[DFT-r2SCAN] CuBi3SrS6 (space group Pmc21, #26): max. polar LO freq. = 300 cm-1
[DFT-r2SCAN] elpasolite BiNaCs2F6 (space group Fm-3m, #225): max. polar LO freq. = 389 cm-1